First-principles data

Q: What does PBE+D3(BJ) give for a two-dimensional crystal of rhombohedral NbW3S4Se4 (space group R3m, rhombohedral) (2 layers) (remark: doubtful)?
A: The work function is 5.21 eV.